DFT results

Task: estimate the AM05 result for BaSrHf2O6 in P4/mmm (-2% uniaxial strain along [001]) (remark: doubtful).
Answer: mh* (harmonic average over directions) 1.191 m_e

Task: estimate the r2SCAN+rVV10 result for SnSSe in C2/m.
Answer: mh* (harmonic average over directions) 0.743 m_e